Simulation summary

| Compound | System | Functional | Remark | E_c − ε(+2/0) [eV] | ε(+2/0) − E_v [eV] |
|---|---|---|---|---|---|
| peroxide-type STH defect (q = +2) in a-InGaZnO₄ (low density, 5.24 g cm⁻³) | localized within a few Å of an O site at the valence band maximum, originally coordinated by Ga, Zn and In at 1.88, 1.90 and 2.06 Å, respectively | HISS | a learned potential made the glass; not checked against measurements, and a related check on crystals missed; one site in one model | 1.99 | 1.23 |